Calculated properties

When La substituting for Ti in a stack of amorphous Al2O3 sandwiched between TiN(001) electrodes, with 5.2 nm⁻² of excess O (1.4 Å from the electrode's outer plane at interface 1, at a site bonded to 5 N + 1 O, 8.6×10¹³ per cm²) is calculated with LAK (remark: one site in one model; the defect moves or rebonds away from this site), the Bader partial charge of La is 2.12 e.